First-principles data

- BaSrAu$_4$O$_8$ in I$\bar{4}$: MACE-MPA-0 (machine-learned potential) volume per atom 15 Å3/atom